Computed values

monoclinic ZrO2 (space group P21/c), Al on Zr's site next to Sr on Zr's site, in its lowest form at each charge; HSE (remark: not checked against measurements); change in defect formation energy at -1.5% volumetric strain under hydrostatic deformation, charge state -3, Fermi level at the VBM 191 meV; change in defect formation energy at +1.5% volumetric strain under hydrostatic deformation, charge state -3, Fermi level at the VBM -149 meV; ΔE_form (-2% biaxial strain, (001) plane, q = -3, EF at VBM) 472 meV; ΔE_form (+2% biaxial strain, (001) plane, q = -3, EF at VBM) -371 meV; ΔE^f (q = -3, EF = Ev, σ ∥ [100], ε = -1%) 167 meV; ΔE^f (q = -3, EF = Ev, σ ∥ [100], ε = +1%) -166 meV
diffusion of O along the Ir(111)–TaN(0001) coincidence boundary, with N-terminated WC-type TaN, domain-matched at 16:13 surface unit cells, 13.9° twist, TaN carrying strains of 2.7% and 2.7%; RPBE (remark: the same calculation in r2SCAN missed its lab check; an idealized interface; metastable, as the host can rebuild around the defect; some host atoms leave their sites in the lowest form); energy penalty for interstitial occupancy by O relative to its most stable state there 0.00 eV
hafnium dioxide (space group Pca21), complex formed by Sc substituting for Hf and a vacant O site (ScHf–VO), charge +2, spin 1/2, on the O site with 3 Hf at a mean 2.10 Å, about C1 symmetry, nucleus: O with 2 Hf at 2.06 to 2.18 Å and 1 Sc at 2.09 Å, 2.73 Å from the atom with the most spin; r²SCAN on HSE06 geometries (remark: the electron may be partly the host's own); Voronoi spin population of the atom 0.028 electrons
gaseous CoH(iPr-amd)⁺, quintet, cation of: (N,N'-diisopropylacetamidinato)hydridocobalt; B2GP-PLYP-D3(BJ)//ωB97X-D3(BJ) (remark: the singlet is spin-contaminated, so the true gap may differ much; a ground state's spin is unsure); electronic energy of the S = 0 state relative to the S = 2 state 0.65 eV
amorphous In-Zn oxide (In:Zn = 5:1), O atom (bonded to 2 In and 1 Zn; to 2 In and 2 Zn without the defect; 2.74 Å from the defect) at an O vacancy holding one H (charge +1; as H on metal; the missing O was bonded to 4 In; nearest metals In at 2.0 Å, In at 2.3 Å, In at 2.5 Å, In at 2.9 Å and Zn at 3.4 Å); LAK on r²SCAN geometries (remark: such values missed their lab check; a learned potential made the glass); ¹⁷O NMR quadrupolar coupling parameter C_Q 4.13 MHz
scandium trialuminide (space group Pm-3m), free-standing [110] nanowire (d = 2.03 nm), modeled as a periodic Al82Sc28 cell of 110 atoms; PBEsol on rescaled r²SCAN geometries (remark: a slightly lower magnetic state may exist); Fermi-level DOS per atom 0.596 states/(eV atom)
Mn(NH2)(CO)3 → Mn(CO)3 + NH2 (gas phase); CCSD(T)//ωB97X-D3(BJ) (remark: not checked against measurements; some of this molecule's thresholds have a large triples correction; spin-contaminated); dissociation energy at 0 K 3.83 eV
AB-type thermal ALD of Mo on Mo(111) (A = Mo(CH2CHCH2)Cp(CO)2, B = H2O), doses: 10 Pa for 2 s then 100 Pa for 10 s, with 5 s purges; a mean-field microkinetic model on r²SCAN+rVV10//rev-vdW-DF2 (worse than guessing on published processes) (remark: this model missed its lab check; the precursor already loosens a ligand as it lands; the model has no sink for the precursor's carbon, so any that stays limits growth; saturation is unsure, as dense layers rebuild the surface; self-limited growth, with solid MoO2 favoured); net Mo growth per cycle at 300 °C 2.9 atoms/nm²
α-cristobalite SiO2(101) surface with 4.9 single silanol groups per nm², V atom (in Cl3HOV; bonded to O and 3 Cl, and to O of the surface) of the adsorbed product of the step O-H* + VOCl3 → O-VCl3(OH)*, adsorbed at a surface density of 0.61 × 10¹⁴ per cm²; HSE06 ΔSCF on r²SCAN+rVV10 geometries (remark: its lab check passed, but had no case like this; its calibration, in a metal, may not carry over; the product may have lower forms; less sure, as electrons probably drifted into a level that the hole pulls down; less sure for a transition metal in a compound); V 2p3/2 BE (vs. E_vac of the adsorbate-free surface, one-point calibration to experiment) 524.18 eV
nickel (space group Fm-3m), migration of the Br interstitial, FM; r²SCAN on rescaled RPBE geometries (remark: not checked against measurements; the small cell strains the interstitial, raising its energy; the small cell strains the saddle, raising its energy; this functional tends to overestimate metals' moments); Em (3D diffusion, without ZPE) 0.45 eV; migration energy Em for three-dimensional diffusion including RPBE ZPE 0.45 eV
the first transition state in the aqueous cleavage of the Si-N bond of Si(NH2)2(OH)-NHSiH3 (a cluster model of silicon nitride) by F⁻, 2 further explicit waters, etchant at 1 mol/L, associative path; at this point: Si-F forms; B3LYP-D4/C-PCM; Si–N distance to the leaving group 1.731 Å; modulus of the imaginary frequency ωi 159 1/cm; d(Si–F) of the forming bond 2.219 Å; angle between the incoming and leaving groups at the reaction center 82 degrees
gallium(III) phosphide, Sn substituting for P (SnP), charge +1, spin 1, about C3v symmetry, nucleus: P with 4 Ga at 2.34 to 2.36 Å, 3.9 Å from the atom with the most spin, mean of 3 alike; r²SCAN on HSE06 geometries (remark: the ground state is unsure); Voronoi spin population of the atom 0.020 electrons
reaction Rh(hfac)(CO)2(g) + 3/4 Al(CH3)3(g) → Rh(s) + 3/4 Al(hfac)(CH3)2(g) + 1/2 CF3CHO(g) + 1/2 C2H4(g) + 2 CO(g), hfac: hexafluoroacetylacetonate; ωB97M-V with measured sublimation enthalpies (remark: this method missed its lab check); ΔH(298 K) of reaction -0.86 eV
amorphous oxide with a metal composition of In:Ga:Zn = 5:1:6, In atom (neighbours O at 2.08, 2.08, 2.09 and 2.41 Å; H at 1.71 Å; nearest metal Zn at 2.84 Å; 1.71 Å from the defect) at an O vacancy with one H 3.3 Å away (charge -1; as H on metal; the missing O was bonded to 2 In and 2 Zn; the metals nearest to the vacant site are In at 1.6 Å, Zn at 1.8 Å, Zn at 2.0 Å, Zn at 2.3 Å and Zn at 3.6 Å); r²SCAN (remark: such values missed their lab check, which had only other elements; a learned potential made the glass; it may ionize in a larger cell; metals trap two of the electrons, and in HSE06 such forms are almost never as stable as charge +1; the sign means little, as η is near 1); C_Q(¹¹⁵In) -244 MHz; ηQ 0.94
the gas-phase abstraction WH2Cp2 + Br → WHCp2 + HBr; ωB97X-D3(BJ); internuclear separation of the reacting W–H bond in the first reactant 1.70 Å; W–H Mayer bond order in the first reactant (reacting bond) 0.90; Hirshfeld charge q_W in reactant 1 0.17 e
bare Al(111), reaction Si2H6 → SiH3* + SiH3* (dissociative adsorption), 1.10 nm² cell; r²SCAN+rVV10; ZPE correction to the activation barrier, relative to the adsorbed state -0.06 eV; ZPE contribution to the saddle-point energy relative to the separated reactants -0.05 eV; zero-point vibrational contribution to ΔE_ads in the pre-reaction state 0.01 eV
germanium, substitutional Os (OsGe), lowest-energy structure taken separately for each charge; DD-r²SCAN; relaxation volume of the defect with charge -1, electron chemical potential at the VBM -0.9 Å³; relaxation volume ΔV_rel of the -1 charge state, Fermi energy at the conduction band edge -8.6 Å³; biaxial strain coefficient of the defect formation energy ((001) plane, tensile positive), lowest value over all orientations, charge state -1, Fermi energy at the valence-band edge -23 meV/%; max. slope of formation energy vs. (001) biaxial tensile strain across orientational variants of the defect, q = -1, EF = VBM 19 meV/%; strain sensitivity of the defect formation energy under [110] uniaxial tensile stress, signed minimum over orientations (q = -1, Fermi level at VBM) -38 meV/%; max ∂E_form/∂ε for [110] uniaxial stress, tension positive, maximum taken over orientations, charge state q = -1, εF = VBM 16 meV/%
reaction Ru(Me-amd)2(CO)2* → Ru(CH3NC(CH3)NCH2)(Me-amd)(CO)2* + H* on Al-terminated RuAl(100) precovered with 1.9 Me-amd per nm², 1.61 nm² cell, Me-amd: N,N'-dimethylacetamidinate; r²SCAN+rVV10//rev-vdW-DF2 (remark: the same calculation in rev-vdW-DF2 missed its lab check on clean surfaces' barriers; any barrier to entering the layer is left out); apparent activation barrier, referenced to the gas-phase reactant -0.63 eV
amorphous In-Ga-O with In:Ga = 3:1, O atom (bonded to 3 In at 2.08 to 2.24 Å), quenched, defect-free, sample ID 6; LAK on r²SCAN geometries (remark: such values missed their lab check; a learned potential made the glass); ¹⁷O NMR quadrupolar coupling parameter C_Q 4.54 MHz
Si(OSiH3)3-OH + H2O Si-O bond-cleavage step in water with NH4⁺ help, on a cluster model of SiO2, 3 added explicit waters, c(etchant) = 1 mol/L, along the associative path; ωB97M-V/C-PCM//B3LYP-D4 (remark: this method missed its lab check; in ωB97M-V/SMD it lies below a neighboring minimum, so is no barrier from that side); Gibbs free energy of TS2 (Si–O bond cleavage with H transfer) relative to the separated reactants at 25 °C 94.9 kJ mol⁻¹
uncovered (111) face of CoSi2 with a terminal silicon–cobalt–silicon trilayer, surface Co atom (bonded to 7 Si, and to Ti of the adsorbate; 0.5 Å below the adsorbate-free surface's top heavy atom) beside intact adsorbed TiBr4, adsorbed at a surface density of 0.91 × 10¹⁴ per cm²; r²SCAN ΔSCF on r²SCAN+rVV10 geometries (remark: its lab check passed, but had no case like this; partly dissociated, with a bond stretched by over 18%; its calibration, in a metal, may not carry over; at best metastable, as a reacted form is lower); Co 2p3/2 core-level binding energy (CLBE, Fermi-level reference, aligned to one measured peak) 778.86 eV
tungstic oxide (space group P21/c), Fe in an interstitial position (Fe_i); r²SCAN with HSE06 band edges (remark: a lower state may be missing; less sure for a partly filled d or f shell; an unsure finite-size correction; a charge may not be stable; the host's gap is unsure); ε(4+/5+) − Ev 0.80 eV; Ec − ε(4+/5+) 2.30 eV
SiClF* → SiCl* + F* on Si-terminated HfSi(210) (b < c < a); rev-vdW-DF2 (remark: this method missed its lab check); activation energy (Ea) relative to the adsorbed reactant state 0.39 eV
gaseous SbMe2Ph, name: dimethyl(phenyl)antimony; ωB97M-V without VV10//ωB97X-D3(BJ); permanent dipole moment (PDM) 0.64 D
bare TiN(100), Si atom (bonded to Ti of the surface) of intact adsorbed SiI4, coverage 0.86 per nm²; RPBE ΔSCF on r²SCAN+rVV10 geometries (remark: not checked against measurements; partly dissociated, with a bond stretched by over 18%; at best metastable, as a reacted form is lower); work-function-corrected Si 2p3/2 binding energy shift vs. Si with 4 bonded I neighbours in SiI4 vapour (Φ of the adsorbate-free surface added) -6.38 eV
an adlayer of SiF on Ir(100), 1.19 nm² cell; optB88-vdW//rev-vdW-DF2 (remark: a forced packing, past saturation); mean formation energy per adsorbate at 13.4 per nm², referenced to HF(g), SiH4(g) and H2(g) -2.79 eV
elemental silicon, complex formed by substitutional Zn and Co in an interstitial position (Zn_Si–Co_i), charge -1, spin 1, about C3v symmetry, nucleus: Si with 4 Si at 2.35 to 2.36 Å, 4.53 Å from the atom with the most spin, mean of 3 alike; HSE (remark: the isotropic part lacks core polarization); A_iso(²⁹Si) -4.10 MHz; ²⁹Si anisotropic hyperfine parameter b (with A∥ = a + 2b) -0.41 MHz
platinum dialuminide (space group Fm-3m), free-standing (110) slab, 2.29 nm thick,, 11 atomic layers thick, [1-10] transport direction, T = 300 K; PBEsol + non-self-consistent spin-orbit coupling on rescaled r²SCAN geometries (remark: not checked against measurements); width-normalized ballistic conductance at ΔEF = -0.2 eV 18.3 G₀/nm; width-normalized ballistic conductance at ΔEF = -0.1 eV 18.3 G₀/nm; width-normalized ballistic conductance at ΔEF = +0.1 eV 18.9 G₀/nm; width-normalized ballistic conductance at ΔEF = +0.2 eV 18.6 G₀/nm
bilayer of GaSe-type GaInSe2 (Se-In-Ga-Se from the bottom) on GaSe-type GaInSe2 (Se-Ga-In-Se from the bottom) in AbbA AbbA stacking, site order: bottom to top, uppercase = anion; rev-vdW-DF2 (remark: not checked against measurements; sensitive to the choice of valence shells); E_rel (reference: AbbA BccB stacking) 74.67 meV per unit cell; spacing of the atomic planes bounding the van der Waals gap 3.749 Å
dissociation step *CHCHC → *C2H2 + *C on the Al-terminated (100) facet of NiAl; r²SCAN+rVV10//rev-vdW-DF2 (remark: the same calculation in rev-vdW-DF2 missed its lab check); activation energy (Ea) relative to the adsorbed reactant state 0.99 eV
Mo substituting for Co at the coincidence interface of Si-terminated CoSi2(111) with N-terminated WC-type TaN(0001), one solute atom per 0.86 nm², matched at 7:12 surface cells, rotated by 10.9°, TaN strained by -2.2% and -2.2%; GGA-PBEsol (remark: the same calculation in r2SCAN missed its lab check; an idealized interface, with no sites tried inside the TaN; a lower structure may exist; the clean interface may be only metastable; the conductor would break within itself first; the fracture surfaces are metastable); solute-induced change in the work of separation per solute atom in the Rice-Wang model, solute on the CoSi2 side after fracture (negative = embrittling) 1.56 eV
unmodified platinum (111), ordered monolayer of the alkyne C8H6 (R-C≡CH → RCC* + ½ H2, R = phenyl); r²SCAN+rVV10 on rev-vdW-DF2 geometries (remark: not checked against measurements; a small difference, which magnifies errors; at one density or more, includes a rearrangement of the surface); reaction energy ΔEr per molecule inserted into the monolayer (from 4.28 to 5.00 molecules/nm², negative if downhill) -2.3 eV